Calculated properties

Ta3NbW2C6 (P-62m) / r2SCAN+rVV10 (remark: doubtful: it includes the strain energy of another functional's geometry) / mixing energy relative to TaNbC2 and TaWC2 in the P-6m2 structure 18.29 meV per atom